[HSE] vacancy-compensated Pb-doped Pca2₁ ZrO₂, Pb on 9.38% of cation sites and vacancies on 4.69% of O sites, no applied stress, random alloy modelled by one Zr₂₉Pb₃O₆₁ SQS, single-domain, axis convention: 1 the longest axis, 3 parallel to P on the fluorite-referenced branch (remark: not checked against measurements): stiffness matrix element C11 = 265 GPa, stiffness matrix element C22 = 288 GPa, stiffness matrix element C33 = 307 GPa, stiffness matrix element C23 = 88 GPa, stiffness matrix element C13 = 76 GPa, stiffness matrix element C12 = 98 GPa
[r²SCAN] Al,Ta-codoped polar orthorhombic HfO₂ (Pca2₁) with 3.12% Al and 3.12% Ta on the cation sites, no applied stress, random alloy modelled by one Hf₃₀AlTaO₆₄ SQS, single-domain, axis convention: 1 the longest axis, 3 parallel to P on the fluorite-referenced branch (remark: not checked against measurements): stiffness matrix element C11 = 352 GPa, stiffness matrix element C22 = 408 GPa, stiffness matrix element C33 = 408 GPa, stiffness matrix element C23 = 131 GPa, stiffness matrix element C13 = 99 GPa, stiffness matrix element C12 = 132 GPa
[GGA-PBEsol] wurtzite ZnO with 16.7% Mg on the cation sublattice, (0001) layer biaxially strained by 0%, one quasi-random Zn₄₀Mg₈O₄₈ structure, one polar domain (remark: not checked against measurements): stiffness matrix element C11 = 200 GPa, stiffness matrix element C12 = 120 GPa, stiffness matrix element C13 = 106 GPa, stiffness matrix element C33 = 204 GPa, stiffness matrix element C44 = 38 GPa
[GGA-PBEsol] wurtzite AlN with 8.33% La on the cation sublattice, (0001) layer biaxially strained by -3%, one quasi-random Al₄₄La₄N₄₈ structure, one polar domain (remark: not checked against measurements): stiffness matrix element C11 = 348 GPa, stiffness matrix element C12 = 168 GPa, stiffness matrix element C13 = 117 GPa, stiffness matrix element C33 = 371 GPa, stiffness matrix element C44 = 76 GPa
[HSE] (Be, Ge)-codoped w-AlN with Be on 4.17% and Ge on 4.17% of cation sites, unstressed single-domain crystal, disorder represented by a single Al₄₄Be₂Ge₂N₄₈ quasirandom cell (remark: not checked against measurements): stiffness matrix element C11 = 404 GPa, stiffness matrix element C12 = 139 GPa, stiffness matrix element C13 = 108 GPa, stiffness matrix element C33 = 382 GPa, stiffness matrix element C44 = 122 GPa
[GGA-PBEsol] Sn-alloyed polar Pca2₁ ZrO₂ with Sn on 3.12% of cation sites, no applied stress, random alloy modelled by one Zr₃₁SnO₆₄ SQS, single-domain, axis convention: 1 the longest axis, 3 parallel to P on the fluorite-referenced branch (remark: not checked against measurements): stiffness matrix element C11 = 351 GPa, stiffness matrix element C22 = 372 GPa, stiffness matrix element C33 = 360 GPa, stiffness matrix element C23 = 123 GPa, stiffness matrix element C13 = 104 GPa, stiffness matrix element C12 = 139 GPa
[r²SCAN+rVV10] wurtzite GaN with 16.7% B on the cation sublattice, (0001) layer biaxially strained by -2%, one quasi-random Ga₄₀B₈N₄₈ structure, one polar domain (remark: not checked against measurements): stiffness matrix element C11 = 450 GPa, stiffness matrix element C12 = 177 GPa, stiffness matrix element C13 = 111 GPa, stiffness matrix element C33 = 445 GPa, stiffness matrix element C44 = 106 GPa
[DFT-LDA] polar orthorhombic (space group No. 29) ZrO₂ with Si on 3.12% of cation sites and uncompensated V_O on 1.56% of the O sublattice, no applied stress, random alloy modelled by one Zr₃₁SiO₆₃ SQS, single-domain, axis convention: 1 the longest axis, 3 parallel to P on the fluorite-referenced branch (remark: not checked against measurements): stiffness matrix element C11 = 384 GPa, stiffness matrix element C22 = 386 GPa, stiffness matrix element C33 = 357 GPa, stiffness matrix element C23 = 135 GPa, stiffness matrix element C13 = 127 GPa, stiffness matrix element C12 = 163 GPa
[r²SCAN] wurtzite AlN with 27.1% Sc on the cation sublattice, (0001) layer biaxially strained by +1%, one quasi-random Al₃₅Sc₁₃N₄₈ structure, one polar domain (remark: not checked against measurements): stiffness matrix element C11 = 316 GPa, stiffness matrix element C12 = 137 GPa, stiffness matrix element C13 = 127 GPa, stiffness matrix element C33 = 219 GPa, stiffness matrix element C44 = 111 GPa
[r²SCAN+rVV10] zirconium-doped wurtzite GaN (18.8% of the cation sites) with 6.25% compensating cation vacancies, unstressed single-domain crystal, disorder represented by a single Ga₃₆Zr₉N₄₈ quasirandom cell (remark: not checked against measurements): stiffness matrix element C11 = 268 GPa, stiffness matrix element C12 = 125 GPa, stiffness matrix element C13 = 99 GPa, stiffness matrix element C33 = 286 GPa, stiffness matrix element C44 = 71 GPa
[r²SCAN] polar orthorhombic (space group No. 29) Hf₀.₅Zr₀.₅O₂ with Si on 6.25% of cation sites and uncompensated V_O on 1.56% of the O sublattice, no applied stress, random alloy modelled by one Hf₁₅Zr₁₅Si₂O₆₃ SQS, single-domain, axis convention: 1 the longest axis, 3 parallel to P on the fluorite-referenced branch (remark: not checked against measurements; the polar phase is strongly distorted): stiffness matrix element C11 = 275 GPa, stiffness matrix element C22 = 377 GPa, stiffness matrix element C33 = 380 GPa, stiffness matrix element C23 = 129 GPa, stiffness matrix element C13 = 79 GPa, stiffness matrix element C12 = 112 GPa
[r²SCAN+rVV10] wurtzite Ga₀.₇₅Sc₀.₂₅N with 16.7% B on the cation sublattice, unstressed single-domain crystal, disorder represented by a single Ga₂₈Sc₁₂B₈N₄₈ quasirandom cell (remark: not checked against measurements): stiffness matrix element C11 = 306 GPa, stiffness matrix element C12 = 147 GPa, stiffness matrix element C13 = 128 GPa, stiffness matrix element C33 = 272 GPa, stiffness matrix element C44 = 84 GPa
[r²SCAN+rVV10] vacancy-compensated Lu-doped Pca2₁ Hf₀.₅Zr₀.₅O₂, Lu on 12.5% of cation sites and vacancies on 3.12% of O sites, no applied stress, random alloy modelled by one Hf₁₄Zr₁₄Lu₄O₆₂ SQS, single-domain, axis convention: 1 the longest axis, 3 parallel to P on the fluorite-referenced branch (remark: not checked against measurements): stiffness matrix element C11 = 346 GPa, stiffness matrix element C22 = 388 GPa, stiffness matrix element C33 = 393 GPa, stiffness matrix element C23 = 134 GPa, stiffness matrix element C13 = 118 GPa, stiffness matrix element C12 = 148 GPa
[r²SCAN+rVV10] vacancy-compensated Mg-doped Pca2₁ Hf₀.₅Zr₀.₅O₂, Mg on 3.12% of cation sites and vacancies on 1.56% of O sites, biaxially strained (0%) (001) film, one Zr₁₆Hf₁₅MgO₆₃ special quasi-random supercell, monodomain state, direction 1 the long axis and direction 3 the polar axis, with P measured from fluorite (remark: not checked against measurements): stiffness matrix element C11 = 374 GPa, stiffness matrix element C22 = 390 GPa, stiffness matrix element C33 = 390 GPa, stiffness matrix element C23 = 129 GPa, stiffness matrix element C13 = 113 GPa, stiffness matrix element C12 = 146 GPa
[GGA-PBEsol] vacancy-compensated Ca-doped Pca2₁ Hf₀.₅Zr₀.₅O₂, Ca on 3.12% of cation sites and vacancies on 1.56% of O sites, no applied stress, random alloy modelled by one Zr₁₆Hf₁₅CaO₆₃ SQS, single-domain, axis convention: 1 the longest axis, 3 parallel to P on the fluorite-referenced branch (remark: not checked against measurements): stiffness matrix element C11 = 363 GPa, stiffness matrix element C22 = 373 GPa, stiffness matrix element C33 = 370 GPa, stiffness matrix element C23 = 127 GPa, stiffness matrix element C13 = 117 GPa, stiffness matrix element C12 = 147 GPa
[r²SCAN] yttrium- and cerium-doped Pca2_1 HfO₂ with the two dopants on 12.5% and 6.25% of the cation sites respectively and 3.12% of the O sites vacant for charge compensation, no applied stress, random alloy modelled by one Hf₂₆Y₄Ce₂O₆₂ SQS, single-domain, axis convention: 1 the longest axis, 3 parallel to P on the fluorite-referenced branch (remark: not checked against measurements; the polar phase is strongly distorted): stiffness matrix element C11 = 345 GPa, stiffness matrix element C22 = 404 GPa, stiffness matrix element C33 = 395 GPa, stiffness matrix element C23 = 133 GPa, stiffness matrix element C13 = 108 GPa, stiffness matrix element C12 = 127 GPa
[HSE] Si,Sn-codoped polar orthorhombic HfO₂ (Pca2₁) with 3.12% Si and 3.12% Sn on the cation sites, no applied stress, random alloy modelled by one Hf₃₀SiSnO₆₄ SQS, single-domain, axis convention: 1 the longest axis, 3 parallel to P on the fluorite-referenced branch (remark: not checked against measurements): stiffness matrix element C11 = 277 GPa, stiffness matrix element C22 = 389 GPa, stiffness matrix element C33 = 389 GPa, stiffness matrix element C23 = 124 GPa, stiffness matrix element C13 = 65 GPa, stiffness matrix element C12 = 104 GPa
[GGA-PBEsol] polar orthorhombic (Pca21) ZrO2 with Zn on 3.12% of the cation sites and compensating vacancies on 1.56% of the O sites, (111) film at +2% biaxial strain, one quasi-random Zr31ZnO63 cell, single domain, axis 1 the long one and 3 along the polarization as counted from fluorite (remark: not checked against measurements): stiffness matrix element C11 = 264 GPa, stiffness matrix element C22 = 343 GPa, stiffness matrix element C33 = 349 GPa, stiffness matrix element C23 = 112 GPa, stiffness matrix element C13 = 77 GPa, stiffness matrix element C12 = 96 GPa
[r²SCAN+rVV10] polar orthorhombic (Pca21) HfO2 with Al on 6.25% of the cation sites and Nb on 6.25% of the cation sites, stress-free, one quasi-random Hf28Al2Nb2O64 cell, single domain, axis 1 the long one and 3 along the polarization as counted from fluorite (remark: not checked against measurements): stiffness matrix element C11 = 345 GPa, stiffness matrix element C22 = 402 GPa, stiffness matrix element C33 = 403 GPa, stiffness matrix element C23 = 132 GPa, stiffness matrix element C13 = 97 GPa, stiffness matrix element C12 = 129 GPa
[DFT-LDA] wurtzite ZnO with La on 4.17% of the cation sites and compensating vacancies on 2.08% of the cation sites, stress-free, one quasi-random Zn45La2O48 cell, single domain (remark: not checked against measurements): stiffness matrix element C11 = 187 GPa, stiffness matrix element C12 = 116 GPa, stiffness matrix element C13 = 101 GPa, stiffness matrix element C33 = 204 GPa, stiffness matrix element C44 = 34 GPa
[GGA-PBEsol] (Zn, Si)-codoped w-AlN with Zn on 25% and Si on 25% of cation sites, unstressed single-domain crystal, disorder represented by a single Al₂₄Zn₁₂Si₁₂N₄₈ quasirandom cell (remark: not checked against measurements): stiffness matrix element C11 = 352 GPa, stiffness matrix element C12 = 132 GPa, stiffness matrix element C13 = 106 GPa, stiffness matrix element C33 = 373 GPa, stiffness matrix element C44 = 97 GPa
[DFT-LDA] wurtzite GaN with Y on 8.33% of the cation sites, stress-free, one quasi-random Ga44Y4N48 cell, single domain (remark: not checked against measurements): stiffness matrix element C11 = 324 GPa, stiffness matrix element C12 = 139 GPa, stiffness matrix element C13 = 113 GPa, stiffness matrix element C33 = 334 GPa, stiffness matrix element C44 = 85 GPa
[DFT-LDA] wurtzite ZnO, (0001) film at -1% biaxial strain, single domain (remark: not checked against measurements): stiffness matrix element C11 = 222 GPa, stiffness matrix element C12 = 143 GPa, stiffness matrix element C13 = 130 GPa, stiffness matrix element C33 = 261 GPa, stiffness matrix element C44 = 36 GPa
[r²SCAN] vacancy-compensated La-doped Pca2₁ Hf₀.₅Zr₀.₅O₂, La on 6.25% of cation sites and vacancies on 1.56% of O sites, biaxially strained (+1%) (111) film, one Hf₁₅Zr₁₅La₂O₆₃ special quasi-random supercell, monodomain state, direction 1 the long axis and direction 3 the polar axis, with P measured from fluorite (remark: not checked against measurements): stiffness matrix element C11 = 296 GPa, stiffness matrix element C22 = 354 GPa, stiffness matrix element C33 = 359 GPa, stiffness matrix element C23 = 116 GPa, stiffness matrix element C13 = 86 GPa, stiffness matrix element C12 = 109 GPa
[DFT-LDA] (Be, Zr)-codoped w-AlN with Be on 4.17% and Zr on 4.17% of cation sites, unstressed single-domain crystal, disorder represented by a single Al₄₄Be₂Zr₂N₄₈ quasirandom cell (remark: not checked against measurements): stiffness matrix element C11 = 375 GPa, stiffness matrix element C12 = 144 GPa, stiffness matrix element C13 = 120 GPa, stiffness matrix element C33 = 338 GPa, stiffness matrix element C44 = 110 GPa
[GGA-PBEsol] wurtzite AlN with Ca on 8.33% of the cation sites and Hf on 8.33% of the cation sites, (0001) film at -3% biaxial strain, one quasi-random Al40Ca4Hf4N48 cell, single domain (remark: not checked against measurements): stiffness matrix element C11 = 343 GPa, stiffness matrix element C12 = 164 GPa, stiffness matrix element C13 = 122 GPa, stiffness matrix element C33 = 339 GPa, stiffness matrix element C44 = 76 GPa
[r²SCAN+rVV10] vacancy-compensated Sr-doped Pca2₁ HfO₂, Sr on 3.12% of cation sites and vacancies on 1.56% of O sites, no applied stress, random alloy modelled by one Hf₃₁SrO₆₃ SQS, single-domain, axis convention: 1 the longest axis, 3 parallel to P on the fluorite-referenced branch (remark: not checked against measurements): stiffness matrix element C11 = 391 GPa, stiffness matrix element C22 = 390 GPa, stiffness matrix element C33 = 387 GPa, stiffness matrix element C23 = 126 GPa, stiffness matrix element C13 = 116 GPa, stiffness matrix element C12 = 150 GPa
[GGA-PBEsol] polar orthorhombic (Pca21) ZrO2 with Sr on 3.12% of the cation sites and compensating vacancies on 1.56% of the O sites, (111) film at -2% biaxial strain, one quasi-random Zr31SrO63 cell, single domain, axis 1 the long one and 3 along the polarization as counted from fluorite (remark: not checked against measurements): stiffness matrix element C11 = 386 GPa, stiffness matrix element C22 = 358 GPa, stiffness matrix element C33 = 343 GPa, stiffness matrix element C23 = 120 GPa, stiffness matrix element C13 = 127 GPa, stiffness matrix element C12 = 161 GPa
[DFT-LDA] vacancy-compensated Er-doped Pca2₁ Hf₀.₅Zr₀.₅O₂, Er on 6.25% of cation sites and vacancies on 1.56% of O sites, biaxially strained (+2%) (001) film, one Hf₁₅Zr₁₅Er₂O₆₃ special quasi-random supercell, monodomain state, direction 1 the long axis and direction 3 the polar axis, with P measured from fluorite (remark: not checked against measurements): stiffness matrix element C11 = 314 GPa, stiffness matrix element C22 = 368 GPa, stiffness matrix element C33 = 344 GPa, stiffness matrix element C23 = 116 GPa, stiffness matrix element C13 = 101 GPa, stiffness matrix element C12 = 110 GPa
[r²SCAN] vacancy-compensated Be-doped Pca2₁ HfO₂, Be on 9.38% of cation sites and vacancies on 4.69% of O sites, no applied stress, random alloy modelled by one Hf₂₉Be₃O₆₁ SQS, single-domain, axis convention: 1 the longest axis, 3 parallel to P on the fluorite-referenced branch (remark: not checked against measurements; the polar phase is strongly distorted; a more distorted form of the stress-free polar phase is lower): stiffness matrix element C11 = 318 GPa, stiffness matrix element C22 = 369 GPa, stiffness matrix element C33 = 368 GPa, stiffness matrix element C23 = 116 GPa, stiffness matrix element C13 = 102 GPa, stiffness matrix element C12 = 115 GPa
[r²SCAN] wurtzite AlN with Zn on 16.7% of the cation sites and Hf on 16.7% of the cation sites, (0001) film at +3% biaxial strain, one quasi-random Al32Zn8Hf8N48 cell, single domain (remark: not checked against measurements): stiffness matrix element C11 = 285 GPa, stiffness matrix element C12 = 113 GPa, stiffness matrix element C13 = 115 GPa, stiffness matrix element C33 = 199 GPa, stiffness matrix element C44 = 110 GPa
[r²SCAN] wurtzite AlN with Sc on 50% of the cation sites, with the dopants filling adjacent basal planes in turn, stress-free, Al24Sc24N48 cell, single domain: stiffness matrix element C11 = 281 GPa, stiffness matrix element C12 = 117 GPa, stiffness matrix element C13 = 129 GPa, stiffness matrix element C33 = 228 GPa, stiffness matrix element C44 = 68 GPa